formula & space group & case & method & computed VBM–CBM gap [eV] \\
\hline
Pt₂NbHfGe₂ & Pmn2₁ & - & HSE06 & 0.00 \\
(0001) SnInBr₃ surface & R3̄ & 14.2 Å slab & WC & 2.28 \\